Simulation summary

## CaHfRh (P4/nmm)
DFT-r2SCAN results
interband contribution to ε2 at 0.5 eV: 28
interband contribution to ε2 at 0.75 eV: 16
interband contribution to ε2 at 1 eV: 14
interband contribution to ε2 at 1.25 eV: 22
interband contribution to ε2 at 1.5 eV: 25
interband contribution to ε2 at 2 eV: 15

## CaIn5O8 (F-43m)
DFT-r2SCAN results
interband contribution to ε2 at 0.5 eV: 0.00
interband contribution to ε2 at 0.75 eV: 0.00
interband contribution to ε2 at 1 eV: 0.01
interband contribution to ε2 at 1.25 eV: 3.4
interband contribution to ε2 at 1.5 eV: 2.4
interband contribution to ε2 at 2 eV: 0.97

## Ti2CrIr2PdAl2 (P-4m2)
DFT-r2SCAN results
interband contribution to ε2 at 0.5 eV: 46
interband contribution to ε2 at 0.75 eV: 37
interband contribution to ε2 at 1 eV: 26
interband contribution to ε2 at 1.25 eV: 16
interband contribution to ε2 at 1.5 eV: 16
interband contribution to ε2 at 2 eV: 21

## AgGaAl2 (C2/c)
DFT-r2SCAN results
interband contribution to ε2 at 3 eV: 12
interband contribution to ε2 at 5 eV: 2.6

## CaLaRu2Sn2 (P4mm)
DFT-r2SCAN results
interband contribution to ε2 at 3 eV: 8.9
interband contribution to ε2 at 5 eV: 7.3

## Heusler Li2CaSn
DFT-r2SCAN results
interband contribution to ε2 at 3 eV: 18
interband contribution to ε2 at 5 eV: 9.2

## YMgZn (P-62m)
DFT-r2SCAN results
interband contribution to ε2 at 0.5 eV: 47
interband contribution to ε2 at 0.75 eV: 41
interband contribution to ε2 at 1 eV: 33
interband contribution to ε2 at 1.25 eV: 32
interband contribution to ε2 at 1.5 eV: 29
interband contribution to ε2 at 2 eV: 16

## Ti4CuGaN2 (P-6m2)
DFT-r2SCAN results
interband contribution to ε2 at 0.5 eV: 41
interband contribution to ε2 at 0.75 eV: 43
interband contribution to ε2 at 1 eV: 42
interband contribution to ε2 at 1.25 eV: 35
interband contribution to ε2 at 1.5 eV: 23
interband contribution to ε2 at 2 eV: 18

## Hf3NiPd2Al3 (P-62m)
DFT-r2SCAN results
interband contribution to ε2 at 3 eV: 14
interband contribution to ε2 at 5 eV: 8.9

## NaNi(CO3)2 (R-3)
r2SCAN+U results
interband contribution to ε2 at 3 eV: 0.75
interband contribution to ε2 at 5 eV: 0.57

## Ti6Ge2As (P-62m)
DFT-r2SCAN results
interband contribution to ε2 at 3 eV: 17
interband contribution to ε2 at 5 eV: 11

## Sr2Zn4InSi3 (P-4m2)
DFT-r2SCAN results
interband contribution to ε2 at 0.5 eV: 18
interband contribution to ε2 at 0.75 eV: 16
interband contribution to ε2 at 1 eV: 15
interband contribution to ε2 at 1.25 eV: 14
interband contribution to ε2 at 1.5 eV: 13
interband contribution to ε2 at 2 eV: 19

## ZrNbAs (Pmmn)
DFT-r2SCAN results
interband contribution to ε2 at 0.5 eV: 78
interband contribution to ε2 at 0.75 eV: 52
interband contribution to ε2 at 1 eV: 34
interband contribution to ε2 at 1.25 eV: 27
interband contribution to ε2 at 1.5 eV: 27
interband contribution to ε2 at 2 eV: 22

## Sc6SnS4 (Cmcm)
DFT-r2SCAN results
interband contribution to ε2 at 3 eV: 5.7
interband contribution to ε2 at 5 eV: 6.0

## Hf3IrCu2 (P-3m1)
DFT-r2SCAN results
interband contribution to ε2 at 3 eV: 8.2
interband contribution to ε2 at 5 eV: 12

## Ag4ZnGa (Pmm2)
DFT-r2SCAN results
interband contribution to ε2 at 3 eV: 8.5
interband contribution to ε2 at 5 eV: 3.5